{"formula": "clean W(110) vs. amorphous SiO2 with 4.1 OH/nm²", "case": "initial uptake of HfCl4 after the inhibitor 1-hexene (100 Pa; a layer with a one-molecule gap in each cell wherever it stays), precursor partial pressure 10 Pa", "xc": "transition-state theory on rev-vdW-DF2//r2SCAN+rVV10 (no better than guessing on published processes)", "remark": "this method missed its lab check on sticking probabilities; first steps on ideal surfaces, not a film's selectivity; one patch of a glass that a learned potential made; the limits are for a further step that takes 1 s or no time; the slab has a lower form; this approach missed its lab check on selectivity; uptake on SiO2 is rough; uptake on W(110) is rough", "lower bound on log10 of the ratio of uptake rates, W(110) to SiO2, at 150 °C": -2.9, "lower bound on log10 of the ratio of uptake rates, W(110) to SiO2, at 250 °C": -5.4, "lower bound on log10 of the ratio of uptake rates, W(110) to SiO2, at 350 °C": -6.7, "upper limit of the log10 uptake-rate ratio W(110)/SiO2 at 150 °C": -1.5, "upper limit of the log10 uptake-rate ratio W(110)/SiO2 at 250 °C": -1.6, "upper limit of the log10 uptake-rate ratio W(110)/SiO2 at 350 °C": -1.4}